Computed values

- Sm$_2$Pd$_2$In in P4/mbm: DFT (r2SCAN) formation energy from the elements -0.91 eV atom⁻¹